Calculated properties

SrMg5 in P4/mmm, no. 123, neutral magnesium monovacancy (site 2 of 3), 54-atom cell
functional: HSE03
electronic DOS in a window of about ±0.4 eV centered on the Fermi energy: 0.445 states/eV per atom

Nb5CrMn4 in P4/mmm, no. 123
functional: HSE12
electronic DOS in a window of about ±0.2 eV centered on the Fermi energy: 0.265 states/eV per atom
spin polarization near EF: -25.92 %
max. atomic spin moment ms: 2.053 Bohr magnetons